formula & system & theory & remark & result \\
\hline
In-Ga-Zn oxide (amorphous, 5:1:6 metal atomic ratio) & O atom (of those within 4 Å) whose 1s level changes most at an O vacancy (charge +2) & LAK ΔSCF on r2SCAN geometries & not checked against measurements; a learned potential made the glass; some sites aren't minima in HSE06; some sites include a lasting rearrangement of the glass & 1-sigma scatter of the oxygen 1s core-electron binding energy shift (ΔCEBE) across 16 sites 0.51 eV \\
clean copper (111) surface & reaction Hf(NMe2)4 → Hf(NMe2)3* + NMe2* (Hf(NMe2)4 = tetrakis(dimethylamido)hafnium) at a full inhibitor layer of pyrrole (bound by pyrrole → C4H4N* + ½ H2; 4.0 per nm²), less one molecule per cell,, 1.48 nm² cell, gas at 10 Pa & transition-state theory on r2SCAN+rVV10 & not checked against measurements; from a constrained structure, not a true saddle; the inhibitors move aside, over an unknown barrier; the product can fall back, so it assumes a further step that takes 1 s; with estimated vibrations & log10(r$_{net}$ / s⁻¹) per site at 150 °C, competing reactions neglected -2.8; log10(r$_{net}$ / s⁻¹) per site at 250 °C, competing reactions neglected -5.8; log10(r$_{net}$ / s⁻¹) per site at 350 °C, competing reactions neglected -7.8 \\
isolated system of one neutral calcium atom and one neutral ruthenium atom & lowest electronic state found, classical scattering by the repulsive part of the potential, by centre-of-mass energy & scalar-relativistic MP2 & not checked against measurements; far from CCSD(T), as second order isn't enough & momentum-transport cross section for collisions at 100 eV 3.72 Å²; momentum-transport cross section for collisions at 300 eV 2.38 Å²; momentum-transport cross section for collisions at 1000 eV 1.32 Å²; momentum-transport cross section for collisions at 3000 eV 0.656 Å² \\
gas-phase dissociative electron attachment e⁻ + SnMe3(Me-amd) → SnMe2(Me-amd) + CH3⁻ & Me-amd: N,N'-dimethylacetamidinato & PBE0-D3(BJ)//ωB97X-D3(BJ) & not checked against measurements & thermodynamic threshold energy at 0 K 2.85 eV \\
isolated system of one neutral zinc atom and one neutral rhenium atom & lowest electronic state found, head-on collision, by centre-of-mass energy & scalar-relativistic LDA & not checked against measurements; lacks spin-orbit coupling, which matters here & distance of closest approach r$_{0}$ at E = 1 eV 2.042 Å; distance of closest approach r$_{0}$ at E = 3 eV 1.854 Å; distance of closest approach r$_{0}$ at E = 10 eV 1.609 Å; distance of closest approach r$_{0}$ at E = 30 eV 1.368 Å; distance of closest approach r$_{0}$ at E = 100 eV 1.100 Å \\
Ge-doped rutile TiO$_{2}$ (1 Ge replacing Ti in 8 formula units) & (110) film clamped to the lattice of MoO2, space group Cm, the ideal rutile cell's axes a ≤ b & LDA & the same calculation in r2SCAN+rVV10 missed its lab check; for one orientation of the dopants; the cell is polar, so this may be a frozen ferroelectric's response; r2SCAN+rVV10 missed a lab check of how strain shifts anatase's soft mode; undoped rutile TiO2 comes out much too soft & polar soft-mode frequency ω$_{SM}$ along a 129 1/cm; soft-mode wavenumber along b 129 1/cm; soft phonon frequency for polarization along c 146 1/cm; fraction of the a-axis ionic permittivity due to the soft mode 0.14; soft-mode fraction of the ionic dielectric constant along b 0.14; Δε$_{soft}$/ε$_{ion}$ along c 0.23 \\
Al$_{0.83}$Sc$_{0.17}$N in the NaCl (B1) structure containing 12.5% lutetium on the metal sites & stress-free, one quasi-random Al34Sc8Lu6N48 cell & HSE06 on r2SCAN+rVV10 geometries & the same calculation in r2SCAN+rVV10 missed its lab check & E − E$_{wz}$ 206.9 meV per formula unit \\
NH$_{3}$-induced splitting of Zr(OH)$_{3}$-OZr(OH)$_{3}$ (ZrO$_{2}$ model cluster) at its Zr–O bond under aqueous conditions & 3 further explicit waters, etchant at 1 mol/L, a path on which the metal first binds the new group & LC-ωPBE-D3(BJ)/SMD//B3LYP-D4 & this method missed its lab check; the metal has fewer neighbors than in many solids, so may react far more easily than its film; the metal may hold too few waters; ωB97M-V's barriers on metals are below measured ones; forms with a further bridge, which can be much lower, were left out & ΔG‡ at 25 °C (maximum rise in G from the reactants or any prior minimum) 65.7 kJ/mol; common logarithm of the transition-state theory (TST) rate per bond per second in 1 molar etchant at 25 °C 1.3 \\
gaseous InMe(NC4H8) & name: methyl(pyrrolidino)indium & ωB97M-V//ωB97X-D3(BJ) & not checked against measurements & adiabatic electron affinity E$_{ea}$ 1.65 eV \\
aqueous conversion of [VO(OH)(H2O)4]⁺ (distorted octahedral, doublet) to [VO(OH)(H2O)3]⁺ (trigonal bipyramidal, doublet) & balanced by liquid water & PBE0-D3(BJ)/SMD//B3LYP-D4 with no outer waters & not checked against measurements & Gibbs energy change under standard-state conditions at 25 °C -4.4 kJ/mol \\
AlH$_{3}$* on Ni(111) & - & detailed balance with unit sticking on r2SCAN+rVV10//rev-vdW-DF2 & the same calculation in rev-vdW-DF2 missed its lab check on binding energies & log10 k$_{des}$ (s⁻¹) at 200 °C -12.9; log10 k$_{des}$ (s⁻¹) at 300 °C -7.8; log10 k$_{des}$ (s⁻¹) at 400 °C -4.3 \\
amorphous HfO$_{2}$ film surface with an areal OH density of 6.7/nm² & reaction O-H* + HfCp(OMe)3 → O-Hf(C5H5)(OMe)2* + MeOH (HfCp(OMe)3 = (cyclopentadienyl)trimethoxohafnium) at a full inhibitor layer of bis(dimethylamino)dimethylsilane (bound by SiMe2(NMe2)2 + H* → SiC4H12N* + C2H7N; 1.7 per nm²), less one molecule per cell,, 1.19 nm² cell, gas at 10 Pa & transition-state theory on ωB97M-V//r2SCAN+rVV10 & not checked against measurements; one patch of a glass that a learned potential made; with estimated vibrations & Arrhenius activation energy of the surface reaction starting from the adsorbed state at 250 °C 0.50 eV; log10 of the rate constant from the adsorbed state in s⁻¹ at 250 °C 8.3; log10 of the reverse rate constant in s⁻¹ at 250 °C 12.8; decadic logarithm of the reaction probability per incident molecule at 250 °C 0.0 \\